According to r2SCAN, Co₈Si₃Ge (Pm3̄m, No. 221) has a mean density of states in a window of roughly ±0.4 eV centred on EF of 1.150 states/eV per atom.
According to r²SCAN50, Mg3CdTeS3 (R3m) (+1% uniaxial strain along [11-20], other dimensions held) has a calculated energy gap of 4.80 eV.
According to HSE06, Pt₅Ag₂ (I4/mmm, No. 139) has a calculated energy gap of 0.00 eV.
At the HSE06 level, CuScLa₂ (P4mm, No. 99) (fixed La₂ScAg cell) shows a calculated energy gap of 0.00 eV.
According to PBEsol, BaRuAs (P4/nmm) (+1% biaxial strain in the (001) plane) has a mean density of states in a window of roughly ±0.2 eV centred on EF of 0.725 states/eV per atom, an E_strain of 2.098 meV atom⁻¹ and an average of the two in-plane principal stresses (tension taken as positive) of 1.218 GPa.
According to r2SCAN, LaNiPtGa (R3m) has a cell volume per atom of 19.7 Å3/atom.
At the DD-RSH-CAM level, wurtzite ZnSe (P63mc) shows a calculated energy gap of 3.07 eV. In the lab, it shows a band gap of 2.8 eV (wurtzite).
At the GW (G0W0@r²SCAN) level, PdIn₂ClBr₃ (Amm2, No. 38) shows a calculated Eg (direct) of 2.675 eV.
At the PET-OMAD-S+D3(BJ) (machine-learned potential) level, SiBiS3 (P-31m) shows a softest optical mode frequency at q = 0 (negative if unstable) of 14.48 1/cm.
According to WC, CuSrLiF₆ (P312, No. 149) (remark: doubtful: it includes the strain energy of another functional's geometry) has a formation energy of -2.56 eV/atom.
At the SCAN level, FeRh₂Hf (P4/mmm, No. 123) (remark: not the ground state) shows a mean density of states in a window of roughly ±0.2 eV centred on EF of 0.617 states/eV per atom, an average Fermi velocity of 3.625 10⁵ m/s, a DOS spin polarization near EF of -81.55 % and a maximum local spin moment of 3.294 μ_B.
At the r²SCAN+D3(BJ)-ATM level, Cs6OPo2 (P-3m1) shows a cell volume per atom of 43.9 Å3/atom.
At the r²SCAN+D3(BJ) level, Ba₂NH (P3̄m1, No. 164) shows a calculated Eg (direct) of 1.803 eV.
According to SevenNet-0 (machine-learned potential), GaCuHf₄C₂ (P6̄m2, No. 187) has a polycrystalline shear modulus in the Voigt-Reuss-Hill approximation of 54.36 GPa, an E_Hill of 142.8 GPa, a single-crystal elastic constant C11 of 208.2 GPa, a single-crystal elastic constant C12 of 87.15 GPa, a single-crystal elastic constant C13 of 95.45 GPa and a single-crystal elastic constant C33 of 179.0 GPa.
According to PBEsol, Sn2Ge2STe3 (R3m) (+1.5% biaxial strain in the (0001) plane) has a cell volume per atom of 27.1 Å3/atom.
At the rMS-RPBEl level, TaNbGa2 (Pm) shows a cell volume per atom of 16.3 Å3/atom.
According to PET-OMat-S (machine-learned potential), Mg3ZnS2SeTe (Pm) has a cell volume per atom of 25.7 Å3/atom.
According to SCAN, In₂Mg₆Sr (P4/mmm, No. 123) has a mean density of states in a window of roughly ±0.4 eV centred on EF of 0.398 states/eV per atom.
At the LDA level, In₂B₃N₅ (I4̄m2, No. 119) shows an effective mass of electrons of 0.21 mₑ.
At the PET-OMat-S (machine-learned potential) level, Cd7S3SeTe3 (R3m) shows a polycrystalline shear modulus in the Voigt-Reuss-Hill approximation of 14.91 GPa, an E_Hill of 39.98 GPa, a single-crystal elastic constant C11 of 65.33 GPa, a single-crystal elastic constant C12 of 30.34 GPa, a single-crystal elastic constant C13 of 28.24 GPa and a single-crystal elastic constant C33 of 72.10 GPa.
According to r2SCAN, RuIn3 (P42/mnm) (+2.4% biaxial strain in the (110) plane) has an E_strain of 13.64 meV atom⁻¹ and an average of the two in-plane principal stresses (tension taken as positive) of 3.903 GPa.
According to vdW-DF3-opt1, LiSr₂Si (Amm2, No. 38) (fixed Sr₂CuSi cell) has a mean density of states in a window of roughly ±0.2 eV centred on EF of 0.714 states/eV per atom and an average Fermi velocity of 2.541 10⁵ m/s.
At the r²SCAN+rVV10 level, Ga₅NP₄ (Imm2, No. 44) shows a formation energy of -0.44 eV/atom.
At the LDA level, TiPtPd2 (P4/mmm) (on the lattice of HfPtPd2) shows a mean density of states in a window of roughly ±0.2 eV centred on EF of 0.472 states/eV per atom and an average Fermi velocity of 2.192 10⁵ m/s.
According to r2SCAN, AlB₂N₃ (P3m1, No. 156) has a softest optical mode frequency at q = 0 (negative if unstable) of 247.2 1/cm, a mean phonon thermal conductivity κph at a temperature of 300 K of 105.1 W/mK, a phonon thermal conductivity perpendicular to the c-axis at 300 K of 115.6 W/mK, a lattice thermal conductivity in the c direction at 300 K of 83.96 W/mK and an average κL at 300 K (isotopically pure) of 111.9 W/mK.
At the HSE06 level, ScNbFe4 (F-43m) shows a calculated energy gap of 0.00 eV.
According to mBEEF, PbSi₅C₆ (P31m, No. 157) has a hole effective mass (harmonic mean over directions) of 0.627 mₑ.
According to HSE06+D3, PdS₂Cl₆ (P1̄, No. 2) has a calculated Eg (direct) of 3.087 eV.
According to PBEsol, AlFeH₆ (R3̄, No. 148) has a bulk modulus of 54 GPa.
At the r2SCAN level, NiIrW₂ (Pmmm, No. 47) (fixed W₂IrPt cell) shows a mean density of states in a window of roughly ±0.2 eV centred on EF of 0.736 states/eV per atom, an average Fermi velocity of 3.621 10⁵ m/s, an isotropically averaged Drude plasma energy of 5.320 eV and a ρ × λ (directional average) of 9.638 10⁻¹⁶ Ω m².
According to r2SCAN, Zn₄Mn (Im3̄m, No. 229) (remark: not the ground state) has a density of 5.576 g/cc, an average distance from each atom to its closest neighbor of 2.483 angstrom, a unit-cell edge length a of 5.734 angstrom and an average distance from the Zn site to its 2 nearest neighbors of 2.483 angstrom.
At the MACE-MPA-0 (machine-learned potential) level, Pd₂TiHf₃ (P4mm, No. 99) (biaxially strained by -1.6% in the (001) plane) (remark: without LO-TO splitting) shows a maximum zone-center phonon frequency (no LO-TO splitting) of 237 1/cm.